Simulation summary

formula & space group & theory & result \\
\hline
Zn2PbAs2 & No. 164 & r2SCAN & centre of gravity of the occupied As 4s states with respect to the Fermi energy -11.33 eV; number of electrons in occupied 4p states per As atom 4.4; centre of gravity of the occupied As 4p states with respect to the Fermi energy -3.26 eV \\
Y5SbSe5 & No. 12 & r²SCAN+rVV10 & centre of gravity of the occupied Se 4p states with respect to the Fermi energy -4.30 eV \\
Y6BiSb2Te3 & C2/m & r²SCAN+rVV10 & centre of gravity of the occupied Sb 5s states with respect to the Fermi energy -10.06 eV; number of electrons in occupied 5p states per Sb atom 3.9; centre of gravity of the occupied Sb 5p states with respect to the Fermi energy -3.14 eV; number of electrons in occupied 5s states per Te atom 1.6; centre of gravity of the occupied Te 5s states with respect to the Fermi energy -12.79 eV; number of electrons in occupied 5p states per Te atom 4.6 \\
Y6AsSe5 & C2/m & r2SCAN & centre of gravity of the occupied Se 4p states with respect to the Fermi energy -5.19 eV \\
AuGe2Se2 & No. 12 & r²SCAN+rVV10 & centre of gravity of the occupied Se 4p states with respect to the Fermi energy -3.04 eV \\
La4SbTeS2 & No. 74 & r²SCAN+rVV10 & centre of gravity of the occupied S 3p states with respect to the Fermi energy -4.63 eV \\
La2W2C3 & C2/m & r2SCAN & centre of gravity of the occupied C 2p states with respect to the Fermi energy -3.43 eV \\
Ba2GaSe4 & No. 11 & r²SCAN+rVV10 & centre of gravity of the occupied Se 4p states with respect to the Fermi energy -2.09 eV \\